DFT results

At the r2SCAN+rVV10 and r2SCAN level, P₂S₆Ti (#146) shows a frequency of the most intense IR-active phonon of 564 cm⁻¹, an integrated intensity of the strongest infrared absorption band of 2095 km/mol, a total infrared intensity of 5482 km/mol and a highest polar longitudinal optical phonon frequency of 599 cm⁻¹.

According to r2SCAN+U, MgNiO2 (R-3m) has a magnetization M of 0.00 μ_B/atom.

According to r2SCAN, Na2BaAl4Si4O16 (Iba2) (at 300 K) has a κ_lat of 2.7 W/(m K), a κ_L (isotopically pure) of 2.7 W/(m K), a κ_L at 100 nm grain size of 2.3 W/(m K), a thermal diffusivity α (lattice only) of 1.3 mm²/s, a volumetric heat capacity at constant volume of 2.06 MJ/(m³ K) and a mode-heat-capacity-weighted average anharmonic linewidth as a percentage of frequency of 2.1.

According to r2SCAN+rVV10, AsSeI (P21/c) (remark: without LO-TO splitting) has a highest-frequency Γ mode without LO–TO splitting of 266 cm⁻¹.